DFT results

TaSiCSn in R3m; MS2 (remark: doubtful: it includes the strain energy of another functional's geometry); formation enthalpy: 0.78 eV/atom
sodium thallium sulfide NaTlS in P4/nmm, tetragonal; HSE06 (remark: doubtful: it includes the strain energy of another functional's geometry); formation enthalpy: -0.68 eV/atom
Ag₃CuCs₄Po₄ in I4̄2m, tetragonal; r2SCAN; formation enthalpy: -0.57 eV/atom
thallium bismuth sulfide in R3̄m, rhombohedral; PBEsol; formation enthalpy: -0.44 eV/atom
MoSeTe in Pm; vdW-DF3-opt1; formation enthalpy: -0.45 eV/atom
PbSn₃F₄Br₄ in Cm, monoclinic; rVV10; formation enthalpy: -1.77 eV/atom
tantalum titanium carbide Ta₂Ti₄C₃ in P3m1, trigonal; r2SCAN-L (remark: doubtful: it includes the strain energy of another functional's geometry); formation enthalpy: -0.68 eV/atom
Cu-Ag-Al compound Cu₂AgAl₃ in P4/mmm, tetragonal; HSE06 (remark: doubtful: it includes the strain energy of another functional's geometry); formation enthalpy: -0.09 eV/atom
beryllium mercury cadmium oxide BeHgCdO₃ in Imm2, orthorhombic; rSCAN (remark: doubtful: it includes the strain energy of another functional's geometry); formation enthalpy: -1.30 eV/atom
Sc-Pt-Ir compound Sc₄PtIr₃ in I4/mmm, tetragonal; vdW-DF (remark: doubtful: it includes the strain energy of another functional's geometry); formation enthalpy: -1.16 eV/atom
strontium calcium gold phosphide SrCaAuP in F4̄3m, cubic; HSE06; formation enthalpy: -0.90 eV/atom
Cs₂SI₄ in I4/mmm, tetragonal; PBEsol; formation enthalpy: -1.02 eV/atom
molybdenum gallium boride MoGaB₄ in Immm, orthorhombic; HSE06; formation enthalpy: 0.07 eV/atom
HfTaPdSb3 in I212121; HSE06; formation enthalpy: -0.41 eV/atom
palladium silver arsenide Pd₂AgAs in Fm3̄m, cubic; r2SCAN+rVV10; formation enthalpy: -0.15 eV/atom
Sr2SSe in R-3m; RPA@r2SCAN; formation enthalpy: -2.46 eV/atom
Ba2GaNbO6 in Fm-3m; r2SCAN; formation enthalpy: -2.94 eV/atom
Ag₂CaGeS₄ in I222, orthorhombic; r2SCAN; formation enthalpy: -0.84 eV/atom
Hg3Be3Se4Te2 in P3m1; HSE06; formation enthalpy: -0.40 eV/atom
Y-Ti-Rh compound YTi₂Rh₃ in P4/mmm, tetragonal; LDA; formation enthalpy: -0.77 eV/atom
Ca-Pt-Ag compound Ca₆PtAg in Amm2, orthorhombic; TM (remark: doubtful: it includes the strain energy of another functional's geometry); formation enthalpy: -0.28 eV/atom
SbAs₃O₄F₄ in P1, triclinic; r2SCAN+D3(BJ); formation enthalpy: -1.76 eV/atom
yttrium silver aluminum silicide Y₃AgAl₃Si₂ in P6̄2m, hexagonal; r2SCAN+SOC; formation enthalpy: -0.65 eV/atom
AlHgSF in P3m1, trigonal; rVV10; formation enthalpy: -1.57 eV/atom